Within dielectric-dependent range-separated hybrid r2SCAN, F adsorbed on free-standing single-layer h-BN (remark: such values missed their lab check) is found to have a transition level above valence band (0/-1) of 2.55 eV and a transition level relative to the vacuum level (0/-1) of -5.29 eV.
Y on C's site in C [Fd-3m] was studied in hybrid DFT (HSE06) (remark: a charge may not be stable; not converged with the cell's size; the host's gap may be too narrow; not checked against measurements), where its transition level above valence band (+2/+1) equals 0.10 eV and its transition level below conduction band (+2/+1) equals 5.20 eV.
O_i in a-In-Ga-Zn-O (In:Ga:Zn = 4:1:1) (site that forms a peroxide in charge state 0, with O–In bond lengths of 2.21 and 2.24 Å for one O and 2.16, 2.19 and 2.36 Å for the other) was studied in hybrid DFT (HSE06) (remark: a learned potential made the glass; not checked against measurements, and a related check on crystals missed; one site in one model), where its transition level above valence band (0/-2) equals 1.56 eV.
Within r2SCAN with HSE06 band edges, Pb substituting for Zr in tetragonal ZrO$_2$ (remark: spin-orbit coupling matters here, and is left out; the host's gap may be too narrow; the carriers probably lie mostly on the host's atoms) is found to have a transition level above valence band (0/-2) of 3.07 eV and a transition level below conduction band (0/-2) of 2.64 eV.
Within HSE06 on r2SCAN geometries, a single Ru impurity in organosilicate low-k glass (SiCOH) with one methyl group for each three Si (averaged over the lowest-energy site in each cell) (remark: not checked against measurements; the glass is a bond-switching model) is found to have a transition level above valence band (+2/+1) of 1.83 eV, a transition level above valence band (+1/0) of 3.48 eV and a transition level above valence band (0/-1) of 5.73 eV.
an added Ca atom in hydrogenated amorphous silicon carbide with 42% H (SiC:H) (averaged over the lowest-energy site in each cell) was studied in DD-PBE0 on r2SCAN geometries (remark: not checked against measurements; the glass is a bond-switching model; a charge between them is left out, as it didn't stay on the guest), where its transition level above valence band (+2/0) equals 1.77 eV.
As substituting for O in monoclinic Ga$_2$O$_3$ (O site surrounded by 3 Ga atoms averaging 1.91 Å away, m$_{tot}$(q = +2) = 1 μB, m$_{tot}$(q = +1) = 0 μB, q = +1 not in its ground-state configuration) was studied in DD-r2SCAN (remark: one charge is never the lowest (negative U)), where its transition level above valence band (+2/+1) equals 2.90 eV and its transition level below conduction band (+2/+1) equals 2.64 eV.
Within DD-r2SCAN, Sb on Si's site in alpha-quartz SiO2 [P3221] (net spin 1 μB at charge 0 and 0 μB at charge -1, in a metastable form at charge 0) is found to have a transition level above valence band (0/-1) of 5.89 eV and a transition level below conduction band (0/-1) of 4.69 eV.
Within PBEsol on r2SCAN geometries, an extra In atom in hydrogenated amorphous silicon carbonitride (SiCN:H) with 39% H (mean over cells' lowest sites) (remark: not checked against measurements; the glass is a bond-switching model; inside a band) is found to have a transition level above valence band (+3/+1) of -0.66 eV.
N on P's site next to a vacancy of P in zinc-blende GaP [F-43m] (in its lowest form at each charge) was studied in DFT (r2SCAN) (remark: not checked against measurements), where its transition level above valence band (+1/-1) equals 0.81 eV, its pressure coefficient of the transition level's height above the valence band (+1/-1) equals -41 meV/GPa and its pressure coefficient of the transition level's depth below the conduction band (+1/-1) equals 22 meV/GPa.
A substitutional W atom in c-Si (lowest-energy configuration for each charge state) was studied in DD-r2SCAN, where its transition level above valence band (0/-1) equals 1.05 eV, its pressure coefficient of the transition level's height above the valence band (0/-1) equals -10 meV/GPa and its pressure coefficient of the transition level's depth below the conduction band (0/-1) equals -7 meV/GPa.
substitutional N on the O site in amorphous In-Zn-O (In:Zn = 1:5) (original O-site coordination: 1 Zn + 2 In at 1.94, 2.09 and 2.25 Å, respectively) was studied in DFT (r2SCAN) (remark: a learned potential made the glass; not checked against measurements, and a related check on crystals missed; one site in one model; may include the glass's own relaxation), where its transition level above valence band (+1/-1) equals 0.85 eV.
Within r2SCAN+rVV10 + spin-orbit coupling, Hf adatom on freestanding monolayer 1T-SnS$_2$ (remark: such values missed their lab check) is found to have a transition level above valence band (+2/+1) of 0.83 eV, a transition level below conduction band (+2/+1) of 1.13 eV, a transition level relative to the vacuum level (+2/+1) of -6.28 eV, a transition level above valence band (-1/-2) of 2.12 eV, a transition level below conduction band (-1/-2) of -0.17 eV and a transition level relative to the vacuum level (-1/-2) of -4.99 eV.
Si substituting for Se in monoclinic As$_2$Se$_3$ (Wyckoff position 4e, coordinated by 2 As at 2.43 Å on average) was studied in DD-RSH-CAM, where its transition level above valence band (+2/0) equals 0.89 eV and its transition level below conduction band (+2/0) equals 1.29 eV.
A Co interstitial in alpha-AlF$_3$ was studied in hybrid DFT (HSE06) (remark: a lower state may be missing; less sure for a partly filled d or f shell; the carriers may be the host's own; a charge may not be stable; the host's gap may be too narrow; the guest may have taken a host atom's site; this method missed its lab check), where its transition level above valence band (+3/+2) equals 0.43 eV and its transition level below conduction band (+3/+2) equals 10.10 eV.
Within hybrid DFT (HSE06), free-standing 2H-MoTe$_2$ monolayer with Sn at the Te site (remark: such values missed their lab check) is found to have a transition level above valence band (0/-1) of 0.94 eV, a transition level below conduction band (0/-1) of 0.63 eV and a transition level relative to the vacuum level (0/-1) of -4.28 eV.